We ran r²SCAN on HfZr3Ag2 [P4mm] and found that its heat of formation is -0.10 eV/atom.

We ran r²SCAN on AgPdMoO5 [C2/c] and found that its heat of formation is -1.16 eV/atom.

When YCo2Al3 [Cmcm] is calculated with r²SCAN, the heat of formation is -0.44 eV/atom.

We ran r2SCAN+rVV10 on Ba3As4P [Pnma] and found that its heat of formation is -1.00 eV/atom.

When Sc5Al2Sn [I4/mcm] is calculated with r²SCAN, the heat of formation is -0.49 eV/atom.

When SrNi2As2 [P4/nmm] is calculated with r²SCAN, the heat of formation is -0.70 eV/atom.

When CaCo2B2N [I4/mmm] is calculated with r²SCAN, the heat of formation is -0.61 eV/atom.

When Mg2Rh5B2As [P4/mbm] is calculated with r²SCAN, the heat of formation is -0.62 eV/atom.

When Na2ZnGeBr6 [R3] is calculated with r2SCAN+rVV10, the heat of formation is -1.15 eV/atom.

When C10H10CuN6O6 [P-1] is calculated with r2SCAN+rVV10, the heat of formation is -0.15 eV/atom.

We ran r²SCAN on Mg3CuAg2 [P4/mmm] and found that its heat of formation is -0.16 eV/atom.

We ran r²SCAN on Li2EuHfF8 [I-4] and found that its heat of formation is -3.81 eV/atom.

When Li2La2O2TeSe [P4mm] is calculated with r²SCAN, the heat of formation is -2.60 eV/atom.

When Ta(PO4)2 [Pnma] is calculated with r²SCAN, the heat of formation is -2.36 eV/atom.

We ran r2SCAN+U on TlAgPuCl5 [C2/c] and found that its heat of formation is -1.65 eV/atom.

When HfNbAl2 [P4/mmm] is calculated with r²SCAN, the heat of formation is -0.38 eV/atom.

When Rb3YBi2S6 [C2/m] is calculated with r2SCAN+rVV10, the heat of formation is -1.35 eV/atom.

When Cu5SnAs [P4/mmm] is calculated with r²SCAN, the heat of formation is 0.06 eV/atom.

We ran r2SCAN+rVV10 on BaSrIr2Si2 [P4mm] and found that its heat of formation is -0.81 eV/atom.

When CePt2Si2 [P4/nmm] is calculated with r²SCAN, the heat of formation is -1.18 eV/atom.

When ScMo4 [I4/m] is calculated with r²SCAN, the heat of formation is 0.05 eV/atom.

We ran r²SCAN on Au6GeBi2 [P-3m1] and found that its heat of formation is 0.10 eV/atom.

When Co8Rh [I4/mmm] is calculated with r²SCAN, the heat of formation is 0.01 eV/atom.

We ran r²SCAN on TiCu2Al3 [Cmmm] and found that its heat of formation is -0.30 eV/atom.

When Gd3WO6(BO3) [P6_3] is calculated with r²SCAN, the heat of formation is -3.27 eV/atom.

When La3Mg2SbO9 [P2_1/c] is calculated with r²SCAN, the heat of formation is -3.11 eV/atom.

We ran r²SCAN on Pt12Zn3Al [P4/mmm] and found that its heat of formation is -0.45 eV/atom.

We ran r²SCAN on KHgAlF6 [P-31c] and found that its heat of formation is -2.94 eV/atom.

We ran r2SCAN+U+rVV10 on KCrSn2Br8 [P-1] and found that its heat of formation is -1.05 eV/atom.

When K2CoCl4 (dipotassium tetrachlorocobaltate) [P2_1/c] is calculated with r2SCAN+U+rVV10, the heat of formation is -1.75 eV/atom.

When LaPd4In2 [I4/mmm] is calculated with r²SCAN, the heat of formation is -0.76 eV/atom.

We ran r²SCAN on Y2RuZnC [P4/mmm] and found that its heat of formation is -0.47 eV/atom.